Calculated properties

r²SCAN run on LaRhPtSn₂ (P4/nmm, #129) finished: bare conduction-electron plasma energy Ep = 3.60 eV, minimum unscreened ħω_p over polarizations = 1.88 eV, lowest volume plasmon energy Ep = 12.62 eV, plasmonic quality factor −ε1/ε2 at 633 nm = 0.03, fraction of incident sunlight absorbed by an opaque specimen = 45 %, visible light transmittance of a 10 nm film = 29 %
r²SCAN run on CaY2Au4Al (R-3m) finished: bare conduction-electron plasma energy Ep = 3.68 eV, lowest volume plasmon energy Ep = 12.11 eV, plasmonic quality factor −ε1/ε2 at 633 nm = 0.37, fraction of incident sunlight absorbed by an opaque specimen = 36 %, visible light transmittance of a 10 nm film = 27 %, spectral width of the hyperbolic regime = 0.00 eV
r²SCAN run on La2MgSn8 (P4/mmm) finished: bare conduction-electron plasma energy Ep = 5.35 eV, minimum unscreened ħω_p over polarizations = 4.84 eV, lowest volume plasmon energy Ep = 13.29 eV, plasmonic quality factor −ε1/ε2 at 633 nm = 0.98, fraction of incident sunlight absorbed by an opaque specimen = 24 %, visible light transmittance of a 10 nm film = 22 %
r²SCAN run on ScZrCo₂ (P4/mmm, #123) finished: bare conduction-electron plasma energy Ep = 4.98 eV, minimum unscreened ħω_p over polarizations = 4.92 eV, lowest volume plasmon energy Ep = 14.35 eV, fraction of incident sunlight absorbed by an opaque specimen = 50 %, visible light transmittance of a 10 nm film = 23 %, spectral width of the hyperbolic regime = 0.00 eV
r²SCAN run on Mg2HfPt3 (P-3m1) finished: bare conduction-electron plasma energy Ep = 5.84 eV, minimum unscreened ħω_p over polarizations = 5.73 eV, lowest volume plasmon energy Ep = 13.45 eV, plasmonic quality factor −ε1/ε2 at 633 nm = 1.4, fraction of incident sunlight absorbed by an opaque specimen = 27 %, visible light transmittance of a 10 nm film = 48 %
r²SCAN run on Au₈Sn₂Bi (C2/m, #12) finished: bare conduction-electron plasma energy Ep = 5.14 eV, minimum unscreened ħω_p over polarizations = 4.44 eV, lowest volume plasmon energy Ep = 10.26 eV, plasmonic quality factor −ε1/ε2 at 633 nm = 1.0, fraction of incident sunlight absorbed by an opaque specimen = 26 %, visible light transmittance of a 10 nm film = 22 %
r²SCAN run on Li2SrCu2As2 (R-3m) finished: bare conduction-electron plasma energy Ep = 1.67 eV, minimum unscreened ħω_p over polarizations = 1.34 eV, lowest volume plasmon energy Ep = 0.56 eV, optical transparency window width ΔE above the plasmon = 0.80 eV, fraction of incident sunlight absorbed by an opaque specimen = 65 %, visible light transmittance of a 10 nm film = 35 %
r²SCAN run on MgPd₄Pt₄ (I4/mmm, #139) finished: bare conduction-electron plasma energy Ep = 5.64 eV, minimum unscreened ħω_p over polarizations = 5.41 eV, lowest volume plasmon energy Ep = 22.61 eV, plasmonic quality factor −ε1/ε2 at 633 nm = 1.1, fraction of incident sunlight absorbed by an opaque specimen = 24 %, visible light transmittance of a 10 nm film = 24 %
r²SCAN run on Sc₂Fe₃Pt (P6₃/mmc, #194) finished: bare conduction-electron plasma energy Ep = 3.00 eV, lowest volume plasmon energy Ep = 12.29 eV, plasmonic quality factor −ε1/ε2 at 633 nm = 0.33, fraction of incident sunlight absorbed by an opaque specimen = 39 %, visible light transmittance of a 10 nm film = 27 %, spectral width of the hyperbolic regime = 0.00 eV
r²SCAN run on Y₂CrAlC (P4/mmm, #123) finished: bare conduction-electron plasma energy Ep = 2.37 eV, minimum unscreened ħω_p over polarizations = 1.99 eV, lowest volume plasmon energy Ep = 14.11 eV, fraction of incident sunlight absorbed by an opaque specimen = 51 %, visible light transmittance of a 10 nm film = 26 %, spectral width of the hyperbolic regime = 0.00 eV
r²SCAN run on Ba₂PdPt₃Al₄ (P4̄m2, #115) finished: bare conduction-electron plasma energy Ep = 4.40 eV, minimum unscreened ħω_p over polarizations = 2.96 eV, lowest volume plasmon energy Ep = 12.09 eV, plasmonic quality factor −ε1/ε2 at 633 nm = 0.77, fraction of incident sunlight absorbed by an opaque specimen = 34 %, visible light transmittance of a 10 nm film = 35 %
r²SCAN run on YScZn₄ (Immm, #71) finished: bare conduction-electron plasma energy Ep = 5.01 eV, minimum unscreened ħω_p over polarizations = 4.47 eV, lowest volume plasmon energy Ep = 13.54 eV, plasmonic quality factor −ε1/ε2 at 633 nm = 0.58, fraction of incident sunlight absorbed by an opaque specimen = 40 %, visible light transmittance of a 10 nm film = 44 %
r²SCAN run on ScCoSi3 (I4mm) finished: bare conduction-electron plasma energy Ep = 4.05 eV, minimum unscreened ħω_p over polarizations = 3.44 eV, lowest volume plasmon energy Ep = 18.22 eV, plasmonic quality factor −ε1/ε2 at 633 nm = 0.02, fraction of incident sunlight absorbed by an opaque specimen = 41 %, visible light transmittance of a 10 nm film = 17 %
r²SCAN run on YRh₂GaGe (I4mm, #107) finished: bare conduction-electron plasma energy Ep = 4.86 eV, minimum unscreened ħω_p over polarizations = 4.05 eV, lowest volume plasmon energy Ep = 14.92 eV, plasmonic quality factor −ε1/ε2 at 633 nm = 0.19, fraction of incident sunlight absorbed by an opaque specimen = 43 %, visible light transmittance of a 10 nm film = 32 %
r²SCAN run on CaMg₈Rh₄ (I4/mmm, #139) finished: bare conduction-electron plasma energy Ep = 4.45 eV, minimum unscreened ħω_p over polarizations = 3.57 eV, lowest volume plasmon energy Ep = 10.69 eV, plasmonic quality factor −ε1/ε2 at 633 nm = 0.40, fraction of incident sunlight absorbed by an opaque specimen = 38 %, visible light transmittance of a 10 nm film = 36 %
r²SCAN run on Sr₃Ag₂Sn₇ (P2/m, #10) finished: bare conduction-electron plasma energy Ep = 3.49 eV, minimum unscreened ħω_p over polarizations = 2.20 eV, lowest volume plasmon energy Ep = 11.98 eV, plasmonic quality factor −ε1/ε2 at 633 nm = 0.48, fraction of incident sunlight absorbed by an opaque specimen = 34 %, visible light transmittance of a 10 nm film = 28 %
r²SCAN run on Ir₃Zn₅ (Cmmm, #65) finished: bare conduction-electron plasma energy Ep = 4.72 eV, minimum unscreened ħω_p over polarizations = 4.00 eV, lowest volume plasmon energy Ep = 15.68 eV, plasmonic quality factor −ε1/ε2 at 633 nm = 0.03, fraction of incident sunlight absorbed by an opaque specimen = 40 %, visible light transmittance of a 10 nm film = 25 %
r²SCAN run on TaNi2Pt (Cmcm) finished: bare conduction-electron plasma energy Ep = 3.37 eV, minimum unscreened ħω_p over polarizations = 2.89 eV, lowest volume plasmon energy Ep = 15.18 eV, fraction of incident sunlight absorbed by an opaque specimen = 41 %, visible light transmittance of a 10 nm film = 13 %, spectral width of the hyperbolic regime = 0.00 eV
r²SCAN run on Rh₂IrIn₄ (R3̄m, #166) finished: bare conduction-electron plasma energy Ep = 4.89 eV, minimum unscreened ħω_p over polarizations = 3.79 eV, lowest volume plasmon energy Ep = 12.44 eV, plasmonic quality factor −ε1/ε2 at 633 nm = 0.27, fraction of incident sunlight absorbed by an opaque specimen = 44 %, visible light transmittance of a 10 nm film = 34 %
r²SCAN run on Zr₃Pd₂Zn₉ (Immm, #71) finished: bare conduction-electron plasma energy Ep = 3.03 eV, minimum unscreened ħω_p over polarizations = 2.57 eV, lowest volume plasmon energy Ep = 13.94 eV, plasmonic quality factor −ε1/ε2 at 633 nm = 0.28, fraction of incident sunlight absorbed by an opaque specimen = 39 %, visible light transmittance of a 10 nm film = 27 %
r²SCAN run on CaRhSb2 (P4/nmm) finished: bare conduction-electron plasma energy Ep = 5.26 eV, minimum unscreened ħω_p over polarizations = 1.43 eV, lowest volume plasmon energy Ep = 14.45 eV, plasmonic quality factor −ε1/ε2 at 633 nm = 0.33, fraction of incident sunlight absorbed by an opaque specimen = 37 %, visible light transmittance of a 10 nm film = 33 %
r2SCAN+rVV10 run on Au₂SnTe (P2₁/m, #11) finished: bare conduction-electron plasma energy Ep = 4.74 eV, minimum unscreened ħω_p over polarizations = 1.59 eV, lowest volume plasmon energy Ep = 13.14 eV, plasmonic quality factor −ε1/ε2 at 633 nm = 0.11, fraction of incident sunlight absorbed by an opaque specimen = 38 %, visible light transmittance of a 10 nm film = 21 %
r²SCAN run on ordered Hf₁.₅Zr₀.₅CSb (P3m1, #156) finished: bare conduction-electron plasma energy Ep = 4.98 eV, minimum unscreened ħω_p over polarizations = 3.79 eV, lowest volume plasmon energy Ep = 18.76 eV, plasmonic quality factor −ε1/ε2 at 633 nm = 0.24, fraction of incident sunlight absorbed by an opaque specimen = 43 %, visible light transmittance of a 10 nm film = 32 %
r²SCAN run on Rh₆Zn₂B (Fm3̄m, #225) finished: bare conduction-electron plasma energy Ep = 5.09 eV, lowest volume plasmon energy Ep = 19.83 eV, plasmonic quality factor −ε1/ε2 at 633 nm = 0.97, fraction of incident sunlight absorbed by an opaque specimen = 26 %, visible light transmittance of a 10 nm film = 26 %, interband ε2 averaged over 800–2500 nm = 73